Simulation summary

With r²SCAN molecular dynamics, we obtain for the recoil ejection of GeBr2 from the surface of bromine-modified germanium (100) (starting surface: clean, p(2×2) asymmetric dimers, amount added: 12.5 atoms/nm²) (1.28 nm² cell, 0 K, initial velocity along the outward normal given to the whole GeBr2 unit, which is anchored by 2 Ge-Ge bonds and whose Ge sits 1.57 Å below the top atom) (remark: not checked against measurements) an outward translational energy of desorbed GeBr2 (estimated, 3.29 eV recoil) of 0.16 eV.